Simulation summary

cubic ZrCuHg2 (F-43m) by GGA-PBEsol => theoretical band gap 0.00 eV
triclinic ordered Hf0.75Zr0.25O2 (P1) by PBE0@PBE => theoretical band gap 6.83 eV